Relaxed structures from a DFT study of these cases:
- the reaction Hf(Me2amd)2* + F* + H(Me2amd)(g) → Hf(Me2amd)3* + HF(g) (Me2amd = N,N'-dimethylacetamidinate) at a top Hf atom (originally bonded to 6 F) on HfF4(-111)
- the reaction Hf(Me2amd)3* + F* → Hf vacancy + HfF(Me2amd)3(g) (Me2amd = N,N'-dimethylacetamidinate) at a top Hf atom (originally bonded to 6 F) on HfF4(-111)
- the reaction Hf* + 4 F* → Hf vacancy + HfF4(g) at a top Hf atom (originally bonded to 6 F) on HfF4(-111)
- the reaction Hf* + 4 F* + 3 H(Me2amd)(g) → Hf vacancy + HfF(Me2amd)3(g) + 3 HF(g) (Me2amd = N,N'-dimethylacetamidinate) at a top Hf atom (originally bonded to 6 F) on HfF4(-111)
- the etch reaction HfF4(s) + 3 H(Me2amd)(g) → HfF(Me2amd)3(g) + 3 HF(g) (Me2amd = N,N'-dimethylacetamidinate) of bulk HfF4 (C2/c)
- a top Hf atom (originally bonded to 6 F) carrying 2 Me2amd (the surface has 2 F fewer; Me2amd = N,N'-dimethylacetamidinate) on HfF4(-111)
- a top Hf atom (originally bonded to 6 F) carrying 3 Me2amd (the surface has 3 F fewer; Me2amd = N,N'-dimethylacetamidinate) on HfF4(-111)

They can include metastable forms and reference structures, such as a clean host or a free molecule. Learned potentials proposed many of the starting structures, and made any amorphous part.

A slab (C12F153H27Hf39N6), relaxed in r2SCAN+rVV10 with the first 69 atoms held:
237
Lattice="12.5099 0 0 -5.5877 14.193 0 0 0 35" pbc="T T F"
F 2.806 2.562 6
F 9.289 7.303 6.003
F 3.25 12.025 6.001
F 7.399 2.317 6.46
F 1.357 7.042 6.458
F 7.832 11.774 6.458
F 9.179 4.508 6.99
F 3.135 9.234 7.002
F -2.896 13.965 7
Hf 2.873 1.562 7.592
Hf 9.352 6.297 7.591
Hf 3.318 11.026 7.593
F 4.962 1.694 7.654
F -1.068 6.424 7.657
F 5.406 11.157 7.656
F 10.967 2.08 7.878
F 4.935 6.812 7.878
F -1.099 11.543 7.879
F 0.926 1.595 8.066
F 7.404 6.326 8.066
F 1.37 11.058 8.068
Hf 6.797 2.468 8.224
Hf 0.766 7.2 8.225
Hf 7.242 11.93 8.226
F 5.95 4.295 8.403
F -0.084 9.026 8.404
F 6.392 13.757 8.407
F 2.838 3.26 8.813
F 9.318 7.992 8.816
F 3.283 12.723 8.813
F 7.476 0.687 8.967
F 1.449 5.42 8.967
F 7.925 10.15 8.967
F 8.323 3.148 9.326
F 2.291 7.88 9.329
F -3.742 12.61 9.329
F 3.163 0.768 9.55
Hf 11.789 1.54 9.489
F 9.638 5.498 9.549
Hf 5.758 6.271 9.489
Hf -0.275 11.001 9.49
F 3.607 10.232 9.551
F 9.937 0.584 9.859
F 3.909 5.311 9.859
F -2.126 10.045 9.86
F 5.786 2.323 10.029
F 0.604 3.093 10.028
F -0.245 7.053 10.029
F 7.082 7.824 10.027
F 6.231 11.78 10.029
F 1.05 12.554 10.03
F 10.603 3.17 10.136
F 4.571 7.9 10.135
F -1.461 12.632 10.136
F 0.861 0.434 10.394
F 7.336 5.162 10.395
F 1.303 9.893 10.395
Hf 2.266 4.192 10.596
Hf 8.743 8.924 10.597
Hf 2.71 13.655 10.597
F 3.833 2.986 11.087
Hf 9.09 4.203 11.057
F -2.197 7.72 11.088
Hf 3.058 8.934 11.057
F 4.281 12.452 11.087
Hf -2.975 13.665 11.057
F 6.87 0.623 11.476
F 0.838 5.354 11.476
F 7.316 10.086 11.477
F 11.534 1.483 11.612
F 5.491 6.236 11.593
F -0.531 10.96 11.616
F 4.398 0.503 11.712
F -1.641 5.239 11.706
F 4.85 9.971 11.7
F 7.519 3.007 11.778
F 1.491 7.737 11.787
F -4.566 12.49 11.775
Hf 5.537 2.197 12.037
Hf -0.489 6.919 12.043
Hf 5.985 11.653 12.056
F 9.228 0.401 12.246
F 3.189 5.157 12.228
F -2.841 9.861 12.228
F 1.708 3.094 12.335
F 8.183 7.782 12.285
F 2.151 12.512 12.3
F 2.082 0.647 12.636
F 9.879 3.017 12.589
F 8.532 5.346 12.637
F 3.865 7.789 12.62
F 2.524 10.086 12.648
F -2.218 12.471 12.598
F 5.49 4.102 12.765
F -0.548 8.818 12.808
F 5.912 13.552 12.836
F 3.938 2.276 13.444
Hf 4.591 6.012 13.437
F -2.092 6.988 13.426
Hf -1.449 10.717 13.447
F 4.372 11.696 13.441
Hf 10.64 1.253 13.462
F 0.12 1.605 13.809
F 6.302 1.604 13.827
F 0.269 6.297 13.834
F 6.571 6.347 13.768
F 0.547 11.031 13.838
F 6.809 11.155 13.867
Hf 8.535 6.829 14.126
Hf 2.066 2.129 14.181
Hf 2.487 11.581 14.174
F 8.718 1.538 14.32
F 2.668 6.308 14.308
F -3.347 10.888 14.358
F 7.896 8.758 14.514
F 1.824 13.517 14.509
F 1.471 4.065 14.622
F 10.728 2.772 14.949
F 9.256 4.996 14.922
F -1.356 12.224 14.94
F 2.711 0.267 14.964
F 4.685 4.747 15.018
F 4.688 7.435 15.049
F 2.968 9.708 15.038
F -1.278 9.514 15.105
F 10.807 0.073 15.158
F 5.562 9.723 15.462
Hf 7.215 1.13 15.636
Hf 1.215 5.898 15.668
F -2.662 7.377 15.711
Hf 7.613 10.452 15.69
F 5.299 0.184 15.789
F 3.436 2.556 15.782
F -0.683 4.896 15.828
F 3.88 11.976 15.754
F 7.469 6.74 15.898
F 0.99 2.049 15.985
F 1.436 11.61 16.011
F 6.036 2.729 16.129
F -0.084 7.4 16.109
F 8.731 0.054 16.407
F 6.429 11.919 16.423
F 8.576 2.614 16.55
Hf 10.067 3.983 16.499
F 2.813 4.948 16.514
F 2.486 7.45 16.533
Hf 4.08 8.783 16.514
F -3.58 12.154 16.462
Hf -2.005 13.414 16.49
F -3.169 9.794 16.595
Hf 4.459 3.883 17.085
F 6.021 5.126 17.136
Hf -1.59 8.583 17.074
F 7.212 8.966 17.08
F 0.172 9.65 17.158
Hf 4.788 13.255 17.188
F 8.587 5.102 17.343
F 12.136 0.143 17.393
F 2.1 0.294 17.44
F 11.362 2.603 17.426
F -0.731 12.024 17.413
F 6.874 0.809 17.639
F 5.234 7.436 17.587
F 2.597 9.772 17.616
F 0.871 5.57 17.692
Hf 7.271 6.884 17.928
F 4.993 9.887 17.93
Hf 0.737 1.822 18.032
Hf 1.182 11.268 18.033
F 2.463 2.802 18.07
F 9.21 7.526 18.081
F 2.923 12.307 18.066
F 4.324 0.095 18.17
F -1.719 4.885 18.166
F 9.929 0.341 18.543
F 5.167 2.518 18.569
F -0.767 7.313 18.61
F -1.823 9.68 18.623
F 4.038 4.799 18.699
F 5.398 12.13 18.744
H -3.077 11.584 19.032
H -4.575 12.551 18.957
F 0.278 3.553 19.299
F 0.778 13.009 19.255
Hf 5.85 0.796 19.447
F 7.059 5.666 19.356
N 7.647 10.551 19.435
Hf -0.226 5.53 19.47
C -4.053 11.76 19.491
F 0.702 10.376 19.636
F 0.837 0.96 19.711
H 3.121 6.865 19.719
N 7.157 8.385 19.907
H 4.842 6.77 19.952
C 8.039 9.445 20.023
Hf 5.531 10.291 20.015
C 3.94 7.232 20.336
N 4.052 8.67 20.255
F 7.345 1.437 20.406
H 5.746 13.842 20.426
H -3.898 12.098 20.518
F 1.169 6.116 20.611
N 3.466 10.773 20.569
H -2.563 10.158 20.683
F -1.587 5.529 20.792
F 4.634 0.583 20.883
H -2.785 8.412 20.861
C -3.278 9.381 20.922
C 3.211 9.491 20.871
H 3.14 12.796 20.882
H 8.152 6.849 21.04
C 7.279 7.5 21.101
H 6.405 6.865 21.173
C 2.886 11.844 21.349
H 3.776 6.858 21.353
H 1.797 11.763 21.402
N 5.983 12.011 21.369
C 6.009 13.455 21.406
H 1.221 9.521 21.617
H 6.999 13.847 21.657
H 2.072 7.997 21.916
C 2.182 9.076 21.87
H 7.352 8.097 22.004
H -3.617 9.521 21.953
H 5.286 13.855 22.126
N 5.857 9.987 22.212
H 3.271 11.864 22.378
C 5.979 11.293 22.471
H 5.118 8.15 22.838
H 2.469 9.454 22.855
C 5.505 9.07 23.274
C 6.063 11.877 23.847
H 6.363 8.796 23.902
H 4.73 9.474 23.935
H 6.754 12.719 23.857
H 5.087 12.26 24.156
H 6.383 11.137 24.577

A slab (C12F153H27Hf39N6), relaxed in r2SCAN+rVV10 with the first 69 atoms held:
237
Lattice="12.5099 0 0 -5.5877 14.193 0 0 0 35" pbc="T T F"
F 2.806 2.562 6
F 9.289 7.303 6.003
F 3.25 12.025 6.001
F 7.399 2.317 6.46
F 1.357 7.042 6.458
F 7.832 11.774 6.458
F 9.179 4.508 6.99
F 3.135 9.234 7.002
F -2.896 13.965 7
Hf 2.873 1.562 7.592
Hf 9.352 6.297 7.591
Hf 3.318 11.026 7.593
F 4.962 1.694 7.654
F -1.068 6.424 7.657
F 5.406 11.157 7.656
F 10.967 2.08 7.878
F 4.935 6.812 7.878
F -1.099 11.543 7.879
F 0.926 1.595 8.066
F 7.404 6.326 8.066
F 1.37 11.058 8.068
Hf 6.797 2.468 8.224
Hf 0.766 7.2 8.225
Hf 7.242 11.93 8.226
F 5.95 4.295 8.403
F -0.084 9.026 8.404
F 6.392 13.757 8.407
F 2.838 3.26 8.813
F 9.318 7.992 8.816
F 3.283 12.723 8.813
F 7.476 0.687 8.967
F 1.449 5.42 8.967
F 7.925 10.15 8.967
F 8.323 3.148 9.326
F 2.291 7.88 9.329
F -3.742 12.61 9.329
F 3.163 0.768 9.55
Hf 11.789 1.54 9.489
F 9.638 5.498 9.549
Hf 5.758 6.271 9.489
Hf -0.275 11.001 9.49
F 3.607 10.232 9.551
F 9.937 0.584 9.859
F 3.909 5.311 9.859
F -2.126 10.045 9.86
F 5.786 2.323 10.029
F 0.604 3.093 10.028
F -0.245 7.053 10.029
F 7.082 7.824 10.027
F 6.231 11.78 10.029
F 1.05 12.554 10.03
F 10.603 3.17 10.136
F 4.571 7.9 10.135
F -1.461 12.632 10.136
F 0.861 0.434 10.394
F 7.336 5.162 10.395
F 1.303 9.893 10.395
Hf 2.266 4.192 10.596
Hf 8.743 8.924 10.597
Hf 2.71 13.655 10.597
F 3.833 2.986 11.087
Hf 9.09 4.203 11.057
F -2.197 7.72 11.088
Hf 3.058 8.934 11.057
F 4.281 12.452 11.087
Hf -2.975 13.665 11.057
F 6.87 0.623 11.476
F 0.838 5.354 11.476
F 7.316 10.086 11.477
F 11.545 1.522 11.604
F 5.509 6.246 11.615
F -0.544 10.943 11.601
F 4.407 0.508 11.715
F -1.633 5.235 11.707
F 4.842 9.962 11.696
F 7.507 3.012 11.783
F 1.486 7.742 11.785
F -4.533 12.471 11.757
Hf -0.491 6.919 12.042
Hf 5.988 11.65 12.043
Hf 5.545 2.191 12.057
F 9.222 0.42 12.235
F 3.208 5.16 12.22
F -2.847 9.858 12.226
F 8.179 7.783 12.297
F 2.127 12.581 12.343
F 1.711 3.108 12.353
F 2.091 0.652 12.64
F 9.854 3.023 12.601
F 8.539 5.366 12.621
F 3.853 7.787 12.618
F 2.487 10.112 12.614
F -2.194 12.481 12.599
F 5.937 13.564 12.718
F 5.481 4.096 12.794
F -0.55 8.82 12.81
Hf 10.65 1.246 13.447
F -2.094 6.984 13.429
Hf -1.458 10.707 13.447
F 4.362 11.684 13.405
F 3.941 2.261 13.462
Hf 4.604 6.016 13.457
F 0.128 1.601 13.804
F 0.295 6.344 13.842
F 6.591 6.306 13.821
F 0.514 11.105 13.794
F 6.845 11.228 13.84
F 6.333 1.606 13.878
Hf 8.535 6.827 14.148
Hf 2.453 11.573 14.127
Hf 2.057 2.141 14.186
F 2.698 6.264 14.295
F -3.322 10.916 14.34
F 8.742 1.493 14.373
F 7.943 8.773 14.509
F 1.471 4.071 14.662
F 1.87 13.519 14.707
F 9.205 4.973 14.905
F 2.68 0.272 14.99
F 10.734 2.756 14.964
F 4.693 7.474 15.033
F 2.99 9.721 14.972
F -1.362 12.243 14.954
F 5.194 14.17 14.991
F 4.739 4.765 15.078
F -1.249 9.524 15.112
F 5.614 9.734 15.299
F 3.773 12.045 15.625
Hf 7.272 1.139 15.709
Hf 1.24 5.95 15.67
F -2.635 7.299 15.727
Hf 7.633 10.472 15.654
F 5.271 0.214 15.837
F 3.428 2.569 15.794
F -0.703 4.929 15.787
F 0.965 2.027 15.993
F 7.456 6.854 15.963
F 1.413 11.454 15.99
F 6.053 2.72 16.195
F -0.1 7.399 16.152
F 6.492 12.067 16.321
F 2.496 7.511 16.436
Hf 10.095 4.015 16.485
F 2.838 4.976 16.539
Hf 4.132 8.92 16.476
F -3.175 9.705 16.529
F -3.55 12.075 16.508
Hf -2.031 13.408 16.491
F 8.566 2.645 16.562
F 9.012 0.198 16.706
Hf 4.428 3.861 17.119
Hf -1.643 8.535 17.126
Hf 4.8 12.94 17.137
F 7.11 9.297 17.155
F 0.131 9.589 17.25
F 8.579 5.086 17.308
F 5.977 5.18 17.277
F 1.957 0.185 17.445
F 11.818 0.235 17.387
F 4.774 10.639 17.423
F -0.746 12.013 17.413
F 11.33 2.646 17.461
F 0.866 5.542 17.649
F 5.202 7.631 17.603
F 6.881 0.675 17.657
F 2.589 9.697 17.658
Hf 0.68 1.764 18.032
Hf 7.25 6.762 18.013
Hf 1.123 11.211 18.025
F 2.819 12.299 18.017
F 2.462 2.677 18.079
F 9.137 7.533 18.071
F 4.233 0.088 18.199
F -1.709 4.937 18.159
F 5.178 2.471 18.577
F -0.819 7.285 18.668
F -1.885 9.671 18.651
F 3.995 4.733 18.755
F 5.071 12.848 19.003
H -3.059 11.754 19.206
F 0.346 3.532 19.253
F 0.687 12.938 19.297
Hf 5.797 0.73 19.461
Hf -0.156 5.508 19.465
F 7.349 5.577 19.48
F 6.88 8.11 19.456
F 0.618 0.875 19.697
F 0.971 10.341 19.703
H -4.69 12.257 19.692
C -3.754 11.831 20.053
H 3.906 7.514 20.22
H 2.729 8.827 20.213
F 7.353 1.337 20.344
F 1.306 6.257 20.403
N -4.018 10.524 20.604
C 3.587 8.414 20.748
N 4.698 9.335 20.818
H -3.329 12.537 20.776
F 4.621 0.585 20.933
F -1.344 5.242 20.912
H 3.214 12.174 20.965
H -1.487 11.204 21.097
H 5.608 5.805 21.192
H -0.956 9.525 21.162
C -3.075 9.758 21.173
C 4.597 10.594 21.236
Hf 6.855 9.282 21.269
N 5.79 11.185 21.344
H 5.437 13.265 21.257
N 8.967 8.553 21.457
C -1.703 10.229 21.527
H 2.457 10.65 21.479
C 3.326 11.288 21.597
H 3.241 8.094 21.739
C 5.921 12.515 21.889
H 6.978 12.774 21.945
H -1.759 7.619 22.102
C 6.003 5.954 22.195
H 9.289 6.641 22.186
H 6.851 5.268 22.304
C -2.83 7.648 22.322
N 6.405 7.332 22.353
H -1.602 10.291 22.614
H 3.381 11.646 22.627
H 5.224 5.662 22.906
H 5.502 12.6 22.901
H -2.947 7.918 23.382
N 6.77 9.236 23.418
C 6.447 7.931 23.519
H 7.005 11.128 24.217
C 6.804 10.114 24.559
H 6.353 6.207 24.792
C 6.155 7.275 24.834
H 5.102 7.413 25.097
H 5.854 10.132 25.108
H 7.595 9.848 25.272
H 6.752 7.72 25.628

A slab (C12F153H27Hf39N6), relaxed in r2SCAN+rVV10 with the first 69 atoms held:
237
Lattice="12.5099 0 0 -5.5877 14.193 0 0 0 35" pbc="T T F"
F 2.806 2.562 6
F 9.289 7.303 6.003
F 3.25 12.025 6.001
F 7.399 2.317 6.46
F 1.357 7.042 6.458
F 7.832 11.774 6.458
F 9.179 4.508 6.99
F 3.135 9.234 7.002
F -2.896 13.965 7
Hf 2.873 1.562 7.592
Hf 9.352 6.297 7.591
Hf 3.318 11.026 7.593
F 4.962 1.694 7.654
F -1.068 6.424 7.657
F 5.406 11.157 7.656
F 10.967 2.08 7.878
F 4.935 6.812 7.878
F -1.099 11.543 7.879
F 0.926 1.595 8.066
F 7.404 6.326 8.066
F 1.37 11.058 8.068
Hf 6.797 2.468 8.224
Hf 0.766 7.2 8.225
Hf 7.242 11.93 8.226
F 5.95 4.295 8.403
F -0.084 9.026 8.404
F 6.392 13.757 8.407
F 2.838 3.26 8.813
F 9.318 7.992 8.816
F 3.283 12.723 8.813
F 7.476 0.687 8.967
F 1.449 5.42 8.967
F 7.925 10.15 8.967
F 8.323 3.148 9.326
F 2.291 7.88 9.329
F -3.742 12.61 9.329
F 3.163 0.768 9.55
Hf 11.789 1.54 9.489
F 9.638 5.498 9.549
Hf 5.758 6.271 9.489
Hf -0.275 11.001 9.49
F 3.607 10.232 9.551
F 9.937 0.584 9.859
F 3.909 5.311 9.859
F -2.126 10.045 9.86
F 5.786 2.323 10.029
F 0.604 3.093 10.028
F -0.245 7.053 10.029
F 7.082 7.824 10.027
F 6.231 11.78 10.029
F 1.05 12.554 10.03
F 10.603 3.17 10.136
F 4.571 7.9 10.135
F -1.461 12.632 10.136
F 0.861 0.434 10.394
F 7.336 5.162 10.395
F 1.303 9.893 10.395
Hf 2.266 4.192 10.596
Hf 8.743 8.924 10.597
Hf 2.71 13.655 10.597
F 3.833 2.986 11.087
Hf 9.09 4.203 11.057
F -2.197 7.72 11.088
Hf 3.058 8.934 11.057
F 4.281 12.452 11.087
Hf -2.975 13.665 11.057
F 6.87 0.623 11.476
F 0.838 5.354 11.476
F 7.316 10.086 11.477
F 11.545 1.514 11.601
F 5.521 6.254 11.627
F -0.549 10.938 11.598
F 4.407 0.51 11.714
F -1.632 5.234 11.708
F 4.84 9.956 11.689
F 7.508 3.011 11.782
F 1.484 7.742 11.785
F -4.536 12.475 11.761
Hf -0.492 6.92 12.042
Hf 5.987 11.644 12.045
Hf 5.545 2.192 12.056
F 9.223 0.419 12.23
F 3.212 5.16 12.221
F -2.851 9.857 12.233
F 1.713 3.104 12.347
F 8.173 7.783 12.302
F 2.128 12.586 12.345
F 2.089 0.65 12.64
F 9.854 3.019 12.6
F 8.541 5.37 12.623
F 3.853 7.784 12.618
F 2.477 10.101 12.62
F -2.188 12.486 12.595
F 5.929 13.559 12.737
F 5.483 4.097 12.791
F -0.552 8.819 12.816
Hf 10.651 1.244 13.442
F -2.099 6.987 13.426
Hf -1.461 10.712 13.45
F 4.359 11.664 13.394
F 3.942 2.258 13.46
Hf 4.608 6.013 13.46
F 0.126 1.613 13.797
F 0.291 6.336 13.839
F 0.509 11.115 13.784
F 6.826 11.19 13.829
F 6.338 1.62 13.88
F 6.597 6.288 13.866
Hf 2.447 11.573 14.121
Hf 2.058 2.133 14.181
Hf 8.536 6.841 14.16
F 2.694 6.27 14.291
F -3.309 10.959 14.344
F 8.744 1.467 14.37
F 7.977 8.784 14.518
F 1.483 4.068 14.649
F 1.811 13.512 14.721
F 9.183 4.968 14.915
F 10.805 0.015 15.015
F 2.663 0.257 14.991
F 10.733 2.763 14.954
F 4.682 7.46 15.038
F 3.068 9.74 14.969
F -1.346 12.259 14.952
F 4.72 4.748 15.074
F -1.234 9.536 15.121
F 5.708 9.642 15.37
F 3.75 12.137 15.576
Hf 7.269 1.139 15.711
Hf 1.246 5.942 15.663
F -2.596 7.24 15.737
Hf 7.645 10.509 15.679
F 5.25 0.245 15.843
F 3.428 2.548 15.789
F -0.685 4.918 15.777
F 0.965 2.038 15.991
F 7.479 6.916 16.013
F 1.433 11.386 15.98
F -0.075 7.403 16.142
F 6.052 2.722 16.206
F 6.496 12.154 16.222
F 2.523 7.504 16.449
F 8.569 2.652 16.543
Hf 10.109 4.008 16.47
F 2.829 4.959 16.539
Hf 4.142 8.909 16.49
F -3.194 9.609 16.477
Hf -2.021 13.409 16.493
F -3.51 12.044 16.556
F 9.011 0.223 16.707
Hf 4.411 3.834 17.123
Hf -1.636 8.52 17.119
Hf 4.811 12.96 17.104
F 8.57 5.05 17.323
F 5.967 5.166 17.262
F 0.142 9.568 17.273
F 4.727 10.721 17.328
F 1.964 0.193 17.438
F 11.837 0.252 17.407
F 7.141 9.738 17.378
F -0.711 12.017 17.396
F 11.335 2.652 17.458
F 0.871 5.559 17.65
F 5.321 7.688 17.582
F 6.872 0.665 17.655
F 2.613 9.675 17.692
Hf 0.692 1.767 18.03
Hf 1.136 11.199 18.027
F 2.799 12.316 17.987
F 2.485 2.687 18.067
F -1.7 4.956 18.133
Hf 7.286 6.646 18.054
F 9.147 7.49 18.08
F 4.231 0.066 18.218
F 5.171 2.455 18.583
F -1.908 9.679 18.619
F -0.808 7.294 18.676
F 4.004 4.738 18.752
F 5.053 12.861 18.974
F 0.356 3.539 19.239
H -3.01 11.714 19.206
F 0.69 12.926 19.312
Hf 5.802 0.715 19.469
F 7.337 5.442 19.512
Hf -0.153 5.513 19.461
F 6.941 8.019 19.466
F 0.658 0.894 19.704
F 0.985 10.341 19.712
H -4.649 12.217 19.659
C -3.716 11.799 20.04
H 3.919 7.506 20.107
H 2.732 8.805 20.215
F 7.361 1.332 20.339
F 1.302 6.246 20.422
N -3.987 10.498 20.601
C 3.624 8.385 20.684
N 4.729 9.318 20.718
H -3.306 12.512 20.765
F 4.633 0.581 20.948
F -1.364 5.238 20.887
H 3.211 12.129 20.953
H -1.465 11.179 21.124
H 5.527 5.819 21.218
Hf 6.875 9.264 21.231
H -0.932 9.499 21.154
C -3.05 9.73 21.178
C 4.625 10.568 21.167
H 5.438 13.244 21.241
N 5.813 11.168 21.266
N 8.985 8.529 21.464
C -1.678 10.196 21.536
H 2.492 10.593 21.483
C 3.356 11.241 21.576
H 3.344 8.028 21.682
C 5.942 12.484 21.844
H 6.997 12.752 21.887
C 5.971 5.962 22.202
H 9.291 6.625 22.224
H -1.755 7.6 22.155
H 6.821 5.274 22.266
N 6.381 7.339 22.346
C -2.83 7.634 22.353
H -1.572 10.236 22.623
H 3.441 11.595 22.606
H 5.225 5.668 22.946
H 5.541 12.537 22.866
H -2.966 7.917 23.408
N 6.789 9.25 23.381
C 6.472 7.945 23.506
H 7.151 11.128 24.165
C 6.958 10.116 24.518
H 6.3 6.225 24.783
C 6.246 7.308 24.842
H 7.809 9.823 25.148
H 5.262 7.585 25.23
H 6.069 10.153 25.159
H 6.986 7.664 25.56

A slab (C12F153H27Hf39N6), relaxed in r2SCAN+rVV10 with the first 69 atoms held:
237
Lattice="12.5099 0 0 -5.5877 14.193 0 0 0 35" pbc="T T F"
F 2.806 2.562 6
F 9.289 7.303 6.003
F 3.25 12.025 6.001
F 7.399 2.317 6.46
F 1.357 7.042 6.458
F 7.832 11.774 6.458
F 9.179 4.508 6.99
F 3.135 9.234 7.002
F -2.896 13.965 7
Hf 2.873 1.562 7.592
Hf 9.352 6.297 7.591
Hf 3.318 11.026 7.593
F 4.962 1.694 7.654
F -1.068 6.424 7.657
F 5.406 11.157 7.656
F 10.967 2.08 7.878
F 4.935 6.812 7.878
F -1.099 11.543 7.879
F 0.926 1.595 8.066
F 7.404 6.326 8.066
F 1.37 11.058 8.068
Hf 6.797 2.468 8.224
Hf 0.766 7.2 8.225
Hf 7.242 11.93 8.226
F 5.95 4.295 8.403
F -0.084 9.026 8.404
F 6.392 13.757 8.407
F 2.838 3.26 8.813
F 9.318 7.992 8.816
F 3.283 12.723 8.813
F 7.476 0.687 8.967
F 1.449 5.42 8.967
F 7.925 10.15 8.967
F 8.323 3.148 9.326
F 2.291 7.88 9.329
F -3.742 12.61 9.329
F 3.163 0.768 9.55
Hf 11.789 1.54 9.489
F 9.638 5.498 9.549
Hf 5.758 6.271 9.489
Hf -0.275 11.001 9.49
F 3.607 10.232 9.551
F 9.937 0.584 9.859
F 3.909 5.311 9.859
F -2.126 10.045 9.86
F 5.786 2.323 10.029
F 0.604 3.093 10.028
F -0.245 7.053 10.029
F 7.082 7.824 10.027
F 6.231 11.78 10.029
F 1.05 12.554 10.03
F 10.603 3.17 10.136
F 4.571 7.9 10.135
F -1.461 12.632 10.136
F 0.861 0.434 10.394
F 7.336 5.162 10.395
F 1.303 9.893 10.395
Hf 2.266 4.192 10.596
Hf 8.743 8.924 10.597
Hf 2.71 13.655 10.597
F 3.833 2.986 11.087
Hf 9.09 4.203 11.057
F -2.197 7.72 11.088
Hf 3.058 8.934 11.057
F 4.281 12.452 11.087
Hf -2.975 13.665 11.057
F 6.87 0.623 11.476
F 0.838 5.354 11.476
F 7.316 10.086 11.477
F 11.547 1.501 11.613
F 5.515 6.22 11.616
F -0.527 10.958 11.608
F 4.404 0.505 11.706
F -1.63 5.23 11.703
F 4.841 9.966 11.708
F 7.494 3.025 11.79
F 1.474 7.748 11.778
F -4.556 12.482 11.78
Hf -0.499 6.923 12.034
Hf 5.544 2.187 12.05
Hf 5.982 11.649 12.051
F 9.22 0.418 12.237
F 3.203 5.129 12.24
F -2.836 9.868 12.22
F 1.695 3.063 12.3
F 8.176 7.823 12.332
F 2.156 12.54 12.34
F 2.078 0.639 12.633
F 9.856 3.016 12.583
F 8.548 5.384 12.618
F 3.835 7.737 12.57
F 2.529 10.088 12.647
F -2.196 12.483 12.592
F -0.555 8.822 12.802
F 5.92 13.551 12.805
F 5.471 4.085 12.859
Hf 10.633 1.25 13.449
F 3.932 2.257 13.422
Hf 4.61 6.005 13.449
F -2.103 6.986 13.421
Hf -1.439 10.709 13.446
F 4.374 11.713 13.465
F 0.123 1.55 13.837
F 6.306 1.558 13.85
F 6.594 6.299 13.835
F 0.294 6.362 13.823
F 0.56 11.053 13.821
F 6.755 11.058 13.822
Hf 2.058 2.128 14.145
Hf 8.528 6.857 14.169
Hf 2.504 11.555 14.199
F 8.71 1.556 14.343
F 2.701 6.256 14.314
F -3.327 10.943 14.327
F 1.408 4.058 14.525
F 7.837 8.763 14.618
F 1.961 13.521 14.628
F 2.716 0.255 14.948
F 10.744 2.784 14.917
F 9.182 4.971 14.923
F 4.685 7.542 14.901
F -1.322 12.233 14.935
F 3.022 9.691 15.022
F 10.706 0.075 15.087
F -1.257 9.517 15.103
F 4.775 4.857 15.183
Hf 1.199 5.888 15.631
Hf 7.258 1.126 15.687
F 3.479 2.524 15.729
F -0.714 4.952 15.728
F -2.59 7.257 15.716
F 5.588 9.757 15.71
Hf 7.623 10.589 15.698
F 5.369 0.14 15.809
F 3.864 11.964 15.822
F 1.055 2.096 15.977
F 7.513 6.769 16.007
F 1.407 11.579 16.012
F 6.036 2.691 16.137
F 6.48 12.259 16.108
F -0.053 7.412 16.152
F 2.717 4.789 16.435
F 8.619 2.615 16.547
Hf 10.115 4.009 16.458
F 2.516 7.352 16.53
Hf 4.073 8.696 16.536
F -3.22 9.608 16.464
F -3.498 12.082 16.509
Hf -1.99 13.411 16.457
F 8.833 0.117 16.643
Hf 4.41 3.835 17.091
Hf -1.655 8.533 17.111
Hf 4.867 13.173 17.226
F 12.016 0.312 17.316
F -1.017 2.714 17.342
F 5.296 7.231 17.306
F 0.077 9.648 17.253
F 2.027 0.234 17.397
F 6.124 4.894 17.424
F 8.619 4.979 17.392
F -0.751 12.047 17.441
F 2.538 9.762 17.504
F 7.22 10.07 17.497
F 0.851 5.52 17.625
F 6.871 0.852 17.721
Hf 0.803 1.835 18.006
F 9.145 7.449 18.048
Hf 1.146 11.248 18.039
F 4.279 0.187 18.092
F 2.607 2.706 18.062
F -1.659 4.916 18.142
Hf 7.268 6.58 18.063
F 2.883 12.241 18.142
H 9.253 1.321 18.309
F 4.745 9.394 18.284
F 5.472 11.661 18.318
F 5.159 2.558 18.635
F 3.91 4.885 18.6
F -1.974 9.632 18.648
F -0.793 7.298 18.663
H -4.422 12.553 18.839
F 6.825 8.159 19.134
C 9.801 1.162 19.23
H 10.572 1.936 19.288
F 0.415 3.551 19.256
H -2.923 11.7 19.255
F 0.699 13.013 19.277
N 4.751 13.989 19.261
Hf 5.729 0.779 19.481
Hf -0.131 5.536 19.452
C -3.893 12.039 19.638
F 0.759 0.937 19.671
F 7.432 5.583 19.666
F 0.919 10.342 19.687
H 4.248 6.691 19.759
H 9.103 1.343 20.044
Hf 5.722 10.239 20.001
N 7.813 10.934 20.085
F 1.369 6.244 20.363
H -3.716 12.776 20.432
C 5.288 13.645 20.47
F 7.07 1.395 20.669
C 4.567 7.04 20.743
F 4.356 0.536 20.759
N 4.57 8.477 20.809
H -2.248 9.915 20.844
N 5.653 12.429 20.818
F -1.315 5.273 20.906
H 5.571 6.657 20.922
H 3.019 12.438 20.935
N 3.816 10.519 21.01
H 11.099 1.538 21.07
C 8.166 10.146 21.084
C 3.596 9.216 21.281
C 11.018 0.552 21.505
H 3.891 6.584 21.47
H 1.498 8.943 21.472
N 7.115 9.45 21.518
C -2.963 10.101 21.647
H 1.938 11.241 21.636
C 2.98 11.555 21.572
H 7.687 7.448 21.912
C 2.405 8.739 22.044
H 11.907 0.395 22.107
H -2.718 11.075 22.081
H 10.151 0.557 22.174
H 2.45 7.675 22.25
C 6.087 12.272 22.21
C 7.236 8.318 22.405
H -2.855 9.338 22.413
H 7.12 12.61 22.357
H 6.057 11.218 22.48
H 3.307 11.853 22.577
H 6.242 8.032 22.744
H 5.446 12.802 22.915
H 2.33 9.289 22.985
H 7.832 8.555 23.293
